According to r2SCAN+U shifted to the HSE06 gap, LiMnO(AsO4) in P-1 has a refractive index at 589 nm (at 45° from b) of 2.16, a refractive index at 589 nm (at 25° from a) of 2.23 and a refractive index at 589 nm (at 10° from c) of 2.45.

At the r2SCAN shifted to the HSE06 gap level, LaLuO3 in R-3 shows a refractive index at 589 nm (across c) of 2.02 and a refractive index at 589 nm (along c) of 1.99.

At the r2SCAN+rVV10 shifted to the HSE06 gap level, Rb3LaPm2Te6 in C2/m shows a refractive index at 589 nm (perpendicular to the ab plane) of 2.57, a refractive index at 589 nm (along b) of 2.86 and a refractive index at 589 nm (along a) of 2.86.

At the r2SCAN+rVV10 shifted to the HSE06 gap level, ZnCl2·3H2O in P-1 shows a refractive index at 589 nm (at 30° from a) of 1.59, a refractive index at 589 nm (at 31° from b) of 1.61 and a refractive index at 589 nm (at 35° from c) of 1.63.